Computed values

dimerized Si(100)-(2×1) surface saturated with one H atom per dimer atom, reaction Si-H* + Si2Cl6 → Si-Si(SiCl3)Cl2* + HCl, A = 1.18 nm² per cell / r2SCAN+rVV10 (remark: this method missed its lab check on barriers) / activation barrier (from the adsorbed state): 1.88 eV / transition-state energy (relative to the separated reactants): 1.42 eV
otherwise bare Ge(001)-(2×1) strained −3.0% in plane, reaction SiH2* → SiH* + H* (decomposition of an adsorbed fragment; the group's H moves to a surface Ge atom that is two bonds from its site) bridging the two atoms of one dimer (Ge and Ge), A = 2.41 nm² per surface cell / r2SCAN+rVV10 (remark: this method missed its lab check on barriers; the surface rearranged as it relaxed) / activation barrier: 1.40 eV / reverse barrier: 0.98 eV
Cl-covered Si(001)-2×1, reaction H(g) + Cl* → HCl(g) (abstraction by a radical) at a surface Ge atom next to Ge, A = 2.36 nm² per surface cell / r2SCAN+rVV10 (remark: this method missed its lab check on barriers) / activation barrier (from the adsorbed state): 0.07 eV / transition-state energy (relative to the separated reactants): 0.00 eV / reverse barrier (from the adsorbed products): 1.17 eV / overall barrier (largest rise from any state to a later one, desorption included): 0.27 eV
amorphous AlOF, ligand transfer F* + BCl3 → Cl* + BFCl2, which hands Cl to a top Al atom (originally bonded to 4 F and 2 O), surface area of 1.39 nm² per cell / rev-vdW-DF2//r2SCAN+rVV10 (remark: r2SCAN+rVV10 missed its lab check on barriers; a lower path may exist; much of the barrier may be the way back from a partly reacted state; one site of one small amorphous model; the barrier may be largely the molecule's release from another site; the starting site has a lower form) / activation barrier (from the adsorbed state): 0.36 eV / transition-state energy (relative to the separated reactants): 0.02 eV / reverse barrier (from the adsorbed products): 0.77 eV / overall barrier (largest rise from any state to a later one, desorption included): 0.51 eV
amorphous SiO₂ with Si-bound CH₃ groups at an areal density of 4.1 nm⁻², reaction C-H* + RuO4 → C-(RuO4·H)*, A = 1.45 nm² per cell / optB88-vdW//r2SCAN+rVV10 (remark: r2SCAN+rVV10 missed its lab check on barriers; a lower, reacted state exists; may include the release of crowding strain; one patch of a glass that a learned potential made; the slab may have a lower form) / activation barrier (from the adsorbed state): 1.41 eV
β-Si3N4(0001) with 6.0 NH2 and 6.0 NH per nm², etch step (*N)2(*NH)SiF + H2O(g) → (*N)2SiF(OH)···*NH2 (H2O adding across the Si-N back bond (to *NH); biaxially strained by -2%), 1.44 nm² cell / HSE06-D3(BJ)//r2SCAN+rVV10 with a ωB97M-V cluster correction (remark: r2SCAN+rVV10 missed its lab check on barriers) / activation barrier (from the adsorbed state): 1.92 eV / transition-state energy (relative to the separated reactants): 1.50 eV / reverse barrier: 0.80 eV
Mo(110) clean surface, reaction Hf(NMe2)4 → Hf(NMe2)3* + NMe2* (dissociative adsorption), A = 1.12 nm² per surface cell / RPBE//r2SCAN+rVV10 (remark: r2SCAN+rVV10 missed its lab check on barriers; a higher saddle may lie on the way; the saddle covers only a later part of the step) / activation barrier (from the adsorbed state): 0.55 eV / transition-state energy (relative to the separated reactants): 0.47 eV / reverse barrier: 0.64 eV
W(110) clean surface, reaction AlMe3 → AlMe2* + Me* (dissociative adsorption), A = 1.13 nm² per surface cell / r2SCAN+rVV10 (remark: this method missed its lab check on barriers; no saddle was found; the barrier from the intact adsorbed state is unknown) / activation barrier (from the start of the path): 0.00 eV
bare Cu(111), reaction AlCl3 → AlCl2* + Cl*, 0.88 nm² cell / RPBE//r2SCAN+rVV10 (remark: r2SCAN+rVV10 missed its lab check on barriers) / activation barrier (from the adsorbed state): 0.21 eV / transition-state energy (relative to the separated reactants): 0.03 eV
amorphous HfO₂ with 6.7×10¹⁴ OH/cm², reaction O-H* + APTES → O-Si(OEt)2(C3H8N)* + EtOH (APTES = (3-aminopropyl)triethoxysilane), A = 1.19 nm² per cell / ωB97M-V//r2SCAN+rVV10 (remark: r2SCAN+rVV10 missed its lab check on barriers; one patch of a glass that a learned potential made) / activation barrier (from the adsorbed state): 1.11 eV / transition-state energy (relative to the separated reactants): -1.08 eV
amorphous Al₂O₃ with 7.2×10¹⁴ OH/cm², reaction GaMe3 → GaMe2* + Me* (GaMe3 = trimethylgallium), A = 1.11 nm² per cell / optB88-vdW//r2SCAN+rVV10 (remark: r2SCAN+rVV10 missed its lab check on barriers; includes a surface proton's move; one patch of a glass that a learned potential made; other bonds change too; the slab has a lower form) / activation barrier (from the adsorbed state): 1.62 eV
Rh(111) clean surface, reaction Ru(dmbd)(CO)3 → Ru(dmbd)(CO)2* + CO* (dissociative adsorption; dmbd = 2,3-dimethylbutadiene), A = 0.99 nm² per surface cell / r2SCAN+rVV10 (remark: this method missed its lab check on barriers; no saddle was found; r2SCAN+rVV10's magnetism here may be an artefact; the barrier from the intact adsorbed state is unknown) / activation barrier (from the start of the path): 0.00 eV